First-principles data

Q: What does HISS give for V_O with added F near the a-HfO2/a-InGa3Zn2O8 interface (2.0 Å into the amorphous HfO2 from interface 1) (remark: one site in one model; includes a wider rearrangement of the stack; a lower structure may be missing; not checked against measurements)?
A: The energy gain on capture of a free F atom (positive if bound), Fermi level at the a-InGa3Zn2O8 valence band maximum is 0.77 eV, the binding energy of F relative to a free F atom (positive if bound), Fermi level at midgap of amorphous InGa3Zn2O8 is 2.67 eV and the binding energy Eb referenced to an isolated F atom, positive for a bound state, for the Fermi level at the conduction band minimum of amorphous InGa3Zn2O8 is 4.58 eV.

Q: What does RPBE on r2SCAN+rVV10 geometries give for one Re atom on free-standing graphene with a six-atom hole (one ring) whose 6 rim atoms are replaced by O (remark: not checked against measurements; a lower state that displaces an atom of the sheet isn't counted)?
A: The out-of-plane migration barrier through the layer, starting at the deepest site is 2.30 eV.

Task: estimate the DFT (PBEsol) result for the band of the bend of OH bonded to Si (mixed with the rock of CH3 bonded to N; one mode per cell) at the reacting site after the step O-H* + Hf(NEtMe)4 → O-Hf(NEtMe)3* + HNEtMe on Si(100)-(2×1) with 0.5 ML OH and 0.5 ML H (one of each on every dimer, OH all on one side of the row) (1.2 nm² cell) (remark: the product may have lower forms).
Answer: harmonic frequency 1069 cm^-1

Task: estimate the r2SCAN + Landauer transport result for F at the asymmetric 60° grain boundary (-9 3 4)/(-5 -1 20) in C11b MoSi2 (lowest arrangement found, 3.32 solute atoms per nm²) (remark: this method missed its lab check on pure metals' clean boundaries; the solute changed the boundary's structure; a lower structure may exist; sensitive to the cell, as the crystal has few channels).
Answer: ΔRA relative to the clean boundary 37.2 fΩ m², RA 58.3 fΩ m², average reflection probability R for electrons incident from the (-9 3 4) grain 87.1 %, average reflection probability R for electrons incident from the (-5 -1 20) grain 89.1 % and Landauer conductance per unit area 0.01512 ×10¹⁵ S/m²

Q: What does r2SCAN on HSE06 geometries give for F on O's site next to interstitial H in HfZrO4 [Pc] (polar orthorhombic phase, Hf and Zr in alternate (001) planes, charge -1, spin 1/2, on the O site with 1 Hf and 2 Zr at a mean 2.11 Å, about C1 symmetry, nucleus: Zr with 1 H at 2.04 Å, 6 O at 2.06 to 2.55 Å and 1 F at 2.50 Å, 3.51 Å from the atom with the most spin) (remark: hardly checked against measurements for such a metal; this charge is never the stable one; much of the isotropic part may be the PAW potential's error; the isotropic part is numerically unsure by about 3 MHz; the orbital term is left out, and may be large; the isotropic part lacks core polarization; in a test radical the isotropic part was over 25% off the all-electron value)?
A: The isotropic ⁹¹Zr HFCC is 15.9 MHz.

Q: What does r2SCAN + Boltzmann transport with a constant relaxation time give for Ca2Pd2Cd [Immm, no. 71] (r2SCAN structure, axes a < b < c) (remark: this method missed its lab check on Hall coefficients for a constant mean free path)?
A: The normal Hall coefficient at 295 K (low field along a, negative for n-type conduction) is -1.25 ×10⁻¹⁰ m³/C, the ordinary Hall coefficient R0 at 295 K in a weak field parallel to b (negative for electron-like carriers) is -1.00 ×10⁻¹⁰ m³/C, the ordinary weak-field Hall coefficient at 295 K with the field along the c axis (negative for electron-like carriers) is -1.70 ×10⁻¹⁰ m³/C and the directionally averaged low-field Hall coefficient R0 at T = 295 K is -1.32 ×10⁻¹⁰ m³/C.

Q: What does LAK on r2SCAN geometries give for a Zn atom (bonded to 4 O at 1.91 to 2.26 Å) in a-InGaZnO (In:Ga:Zn = 3:1:2) (defect-free, quenched sample 3) (remark: such values missed their lab check; a learned potential made the glass)?
A: The ⁶⁷Zn NMR quadrupolar coupling parameter C_Q is 38.0 MHz.

Task: estimate the r2SCAN+rVV10 result for the reaction O-SiMe3* + AlCl3 → O-AlCl2* + SiMe3Cl (inhibitor's displacement; following O-H* + SiMe3(NMe2) → O-SiMe3* + HNMe2; the grafted Si is bonded to one O of the surface) on α-cristobalite SiO2(101) surface with a single-silanol density of 4.9 nm⁻² (1.63 nm² cell) (remark: other bonds change too).
Answer: ZPE correction to the activation barrier, relative to the adsorbed state 0.01 eV, ZPE(TS) − ZPE(separated reactants) 0.05 eV and ZPE correction to the reaction energy, separated reactants → separated products 0.03 eV

Q: What does r2SCAN+rVV10 give for a C atom (bonded to 2 H, N and C; C-N 1.48 Å, C-C 1.54 Å) of intact adsorbed trimethyl(pyrrolidino)silane on (2×2)-O_hcp/Ru(0001) at θ_O = 0.25 (coverage 0.99 per nm²)?
A: The length of the shortest carbon–hydrogen bond is 1.09 Å, the distance from C to its farthest bonded H neighbor is 1.10 Å and the z − z(top heavy atom of the adsorbate-free surface) is 2.9 Å.

Q: What does ωB97M-V with measured sublimation enthalpies and rev-vdW-DF2's formation energy of the solid give for the reaction 3 Ir(acac)(CO)2(g) + 5 SiH3CH3(g) → Ir3Si5(s) + 3 CH3C(O)CHCCH2(g) + C2H4(g) + 9 CO(g) + 29/2 H2(g) (acac: acetylacetonate) (remark: this method missed its lab check)?
A: The enthalpy of reaction at 298 K is 8.97 eV.

Q: What does r2SCAN meta-GGA give for fluorine substituting for oxygen in amorphous InGaZnO4 with a low density of 4.75 g/cm³ (at an O site originally bonded to Ga at 1.82 Å, In at 2.07 Å, In at 2.17 Å) (remark: a learned potential made the glass; not checked against measurements; one site in one model; in a larger cell the conduction band may take its electrons)?
A: The (1+/1-) level's depth below the conduction band minimum is -0.19 eV.

Task: estimate the r2SCAN+rVV10//rev-vdW-DF2 result for C-covered Ti5Si3(0001) surface with Si/Ti termination (atomic C adlayer) (1.44 nm² cell) (remark: not checked against measurements; the surface itself rearranges; run without spin, with rev-vdW-DF2's change with spin added; the program warned about an electronic state).
Answer: ΔEf per adsorbate at 4.2 nm^-2 vs. CH4(g) and H2(g), mean 0.23 eV and ΔEf per adsorbate at 8.3 nm^-2 vs. CH4(g) and H2(g), mean 1.09 eV

Q: What does RPBE-D3//r2SCAN+rVV10 give for ClF3 on an amorphous Al2O3 film surface with [OH] = 7.2 nm⁻² (coverage 0.90 per nm², intact) (remark: not checked against measurements; one small patch, and a learned potential made the glass; the surface is metastable, as it has a lower form; at best metastable, as a reacted form is lower in r2SCAN+rVV10)?
A: The E_ads (negative for stable adsorption) is -0.98 eV.

Q: What does r2SCAN on r2SCAN+rVV10 geometries give for a surface Ge atom (bonded to 4 Ge; 3.3 Å below the surface's top heavy atom; one of 8 alike) of Cl-terminated Ge(100)-(2×1) (one Cl per dimer atom)?
A: The ground-state q_Bader(Ge) is -0.01 e and the q_Bader(Ge) with the core hole (hole charge included) is -0.36 e.

Task: estimate the r2SCAN meta-GGA result for an O atom (bonded to 2 In and 2 Zn; 3.65 Å from the defect) at an O vacancy (charge +2; the missing O was bonded to 1 In, 1 Ga and 1 Zn; nearest metals Zn at 2.1 Å, Ga at 2.7 Å, In at 2.9 Å, Zn at 3.4 Å and Ga at 3.5 Å) in a-InGaZnO (In:Ga:Zn = 1:2:1) (remark: not checked against measurements; a learned potential made the glass; includes a lasting rearrangement of the glass; without the cell's charged background, about 0.2 eV higher per unit of positive charge; with the core hole its sign may differ).
Answer: O 1s BE shift (initial state only) vs. mean O BE of the defect-free film 0.06 eV and initial-state contribution to the O 1s binding energy shift, referenced to the same atom with no defect present 0.00 eV

Task: estimate the r2SCAN+rVV10 result for HCl/m-HfO2(-111) at a coverage of 1.5 HCl per nm², starting from the clean surface (1.31 nm² cell).
Answer: vacuum-level shift ΔE_vac from the unmodified surface, with the slab-interior potential as reference 0.08 eV

Q: What does rev-vdW-DF2 give for MoCl5* → MoCl4* + Cl* on Mo(110) already carrying 5.3 × 10¹⁴ H adatoms/cm² (1.12 nm² cell) (remark: this method missed its lab check on clean surfaces' barriers; the clean surface's value is doubtful; further bonds break past the saddle)?
A: The ETS(covered) − ETS(clean), both relative to the gas phase is -0.04 eV.

Q: What does PBE0-D3(BJ)//ωB97X-D3(BJ) give for gaseous Fe(CO)3(SMe2)⁺ (doublet, cation of: tricarbonyl(dimethyl sulfide)iron) (remark: a ground state's spin is unsure)?
A: The relative electronic energy of the quartet state (doublet = 0) is 0.05 eV.

Task: estimate the HSE06 hybrid DFT result for the fluorine–copper complex (F_{O}–Cu_{Zn}) in zinc oxide (charge +1, spin 1/2, about Cs symmetry, nucleus: Zn with 4 O at 1.96 to 1.97 Å, 3.32 Å from the atom with the most spin, mean of 2 alike) (remark: the isotropic part lacks core polarization).
Answer: ⁶⁷Zn principal hyperfine coupling constant (smallest in magnitude) -0.81 MHz, zinc-67 hyperfine interaction along the principal axis of intermediate coupling strength -1.43 MHz and ⁶⁷Zn A-tensor principal value (largest by magnitude) -1.63 MHz

Task: estimate the HSE06 hybrid DFT result for a regular Al-O bond near the interface of Al2O3 on Al0.25Ga0.75N(0001) (1.6 Å into the amorphous Al2O3 from interface 1, the Ga face, (0001), of Al0.25Ga0.75N against Al2O3, total charge 0, reaction: Al-O + H2 → Al-H + H-O) (remark: one path at one site in one model; not checked against measurements).
Answer: energy of the reaction-path starting point relative to the neutral site and H2 at infinite separation 1.79 eV, apparent activation energy relative to the separated neutral site and gas-phase H2 2.13 eV and final-state energy on the reaction path, measured from the unreacted neutral site and isolated H2 2.08 eV

Q: What does r2SCAN meta-GGA give for C at a vacancy trap site in vanadium [Im-3m, no. 229] (C next to 6 V) (remark: run without spin, though r2SCAN would give the crystal moments)?
A: The QTAIM atomic charge q(C) is -1.85 e and the QTAIM atomic basin volume of C is 10.6 Å³.

Task: estimate the r2SCAN meta-GGA result for an O atom (bonded to 3 In and 1 Zn; 3.16 Å from the defect) at an O vacancy (charge +2; the missing O was bonded to 3 In; nearest metals In at 2.1 Å, In at 2.3 Å, In at 2.5 Å, In at 2.9 Å and In at 3.4 Å) in a-InGaZnO (In:Ga:Zn = 10:1:1) (remark: not checked against measurements; a learned potential made the glass; without the cell's charged background, about 0.2 eV higher per unit of positive charge; with the core hole its sign may differ).
Answer: O 1s BE shift (initial state only) vs. mean O BE of the defect-free film 0.03 eV and initial-state contribution to the O 1s binding energy shift, referenced to the same atom with no defect present -0.08 eV

Q: What does r2SCAN meta-GGA give for substitutional gallium on the zirconium site (Ga_{Zr}) in monoclinic zirconia [P21/c, no. 14]?
A: The net atomic charge of Ga from Bader analysis, defect charge state +1 is 2.03 e and the net atomic charge of Ga from Bader analysis, defect charge state -1 is 2.01 e.

Task: estimate the DD-PBE0 on HSE06 geometries result for substitutional iron on the indium site (Fe_{In}) in bixbyite indium oxide [Ia-3, no. 206] (charge 0, spin 5/2, on the In site with 6 O at a mean 2.19 Å, about C2 symmetry, nucleus: In with 6 O at 2.13 to 2.24 Å, 3.83 Å from the atom with the most spin, mean of 2 alike) (remark: the isotropic part lacks core polarization).
Answer: isotropic part of the ¹¹⁵In hyperfine interaction 4.30 MHz and axial hyperfine parameter b for indium-115 (with A∥ = a + 2b) 0.67 MHz

Q: What does RPBE on rescaled r2SCAN geometries give for oxygen diffusing interstitially in hafnium nitride [Fm-3m, no. 225] (remark: not checked against measurements)?
A: The migration energy for three-dimensional diffusion excluding zero-point energy is 2.21 eV and the 3D diffusion barrier with r2SCAN zero-point correction is 2.17 eV.

Q: What does HSE06 hybrid DFT give for interstitial oxygen in amorphous indium gallium zinc oxide (In:Ga:Zn = 2:3:1) (at a site where it rests at charge 0 as a peroxide ion, with O bonded to Ga at 1.94 Å, In at 2.25 Å, Ga at 2.29 Å, and O bonded to In at 2.21 Å, In at 2.35 Å, Fermi level at the conduction band minimum, against ½O2) (remark: a learned potential made the glass; not checked against measurements, and a related check on crystals missed; a single hole may be bound too weakly; one site in one model; a lower form of another sort isn't counted)?
A: The defect formation energy E^f[X^q] for q = -1 is 0.67 eV.

Task: estimate the PBE0-D3(BJ)/SMD//B3LYP-D4 with 12 explicit outer waters result for the aqueous equilibrium [Cr(H2O)6]³⁺ + C6H5N3 ⇌ [Cr(C6H5N3)(H2O)5]³⁺ + H2O (ligand, in any protonation state: benzotriazole) (remark: the same calculation in ωB97M-V/SMD missed its lab check; the method's mean absolute error on like measurements is 2.2 log units).
Answer: log10 K_assoc at T = 25 °C 1.0

Q: What does dielectric-dependent r2SCAN hybrid on r2SCAN geometries give for Mn_Ga at an (a+c)-type threading mixed dislocation in gallium nitride [P63mc, no. 186] (Burgers vector 1/3⟨11-23⟩, line along [0001], glide plane (1-100), lowest core structure found, one defect per 10.4 Å of line) (remark: the same calculation in r2SCAN missed its lab check in Si; may not be converged with the cell's size)?
A: The dislocation binding energy of the defect with charge 0, positive if attractive is 1.72 eV.

Q: What does HSE06 on r2SCAN geometries give for a Zn atom (neighbours O at 1.91, 1.91 and 1.93 Å; nearest metal Zn at 2.91 Å; 2.23 Å from the defect) at an O vacancy (charge +1; the missing O was bonded to 2 Ga and 1 Zn; nearest metals Ga at 1.8 Å, Zn at 2.2 Å, Ga at 2.9 Å, Zn at 2.9 Å and Ga at 3.2 Å) in amorphous gallium-zinc oxide (1:1 Ga:Zn) (remark: not checked against measurements; a learned potential made the glass; the isotropic part lacks core polarization; this form is never the stable one in HSE06)?
A: The ⁶⁷Zn Fermi contact coupling constant is 31.3 MHz, the smallest-magnitude ⁶⁷Zn A-tensor principal component is 26.7 MHz, the ⁶⁷Zn HFC tensor principal value of intermediate magnitude is 30.0 MHz and the principal ⁶⁷Zn HFCC (largest in magnitude) is 37.1 MHz.

Q: What does RPBE on r2SCAN geometries give for 1/2[1-10](111) slip in zirconium carbide [Fm-3m, no. 225] (remark: not checked against measurements)?
A: The γus (normal relaxation only) is 3052 mJ/m².

Task: estimate the r2SCAN+rVV10 result for one Ta atom on a free-standing h-BN sheet, one layer thick, with a 21.8° grain boundary built from 5-7 dislocation cores with N-N bonds (where it lands from below) (remark: this method missed its lab check).
Answer: z coordinate relative to the sheet's mid-plane -2.00 Å

Task: estimate the LAK on r2SCAN geometries result for an O atom (bonded to 4 Zn; 3.61 Å from the defect) (the lower in coupling of 2 such) at interstitial H (charge +1; as a hydroxyl; nearest metals Zn at 2.3 Å, Zn at 2.4 Å, Zn at 2.4 Å, Zn at 2.6 Å and Zn at 2.7 Å) in amorphous In-Ga-Zn oxide (In:Ga:Zn = 1:1:4) (remark: such values missed their lab check; a learned potential made the glass; includes a lasting rearrangement of the glass).
Answer: ¹⁷O C_Q -1.07 MHz